Simulation summary

Within r2SCAN+rVV10, (O<sub>2</sub>)PbF<sub>5</sub> (P-1, triclinic) is found to have an energy above the convex hull of 6 meV per atom, an atomisation energy per atom of 3.00 eV per atom, a mass density of 4.61 g/cm^3 and a DFT+SOC formation energy of -1.313 eV per atom.
Within r²SCAN, HfCoRhZn (F-43m, cubic) is found to have a Hf 5d projected DOS at the Fermi level (states/eV per Hf atom) of 0.32, a Co 3d projected DOS at the Fermi level (states/eV per Co atom) of 0.24, a Rh 4d projected DOS at the Fermi level (states/eV per Rh atom) of 0.18 and a Zn 3d projected DOS at the Fermi level (states/eV per Zn atom) of 0.008.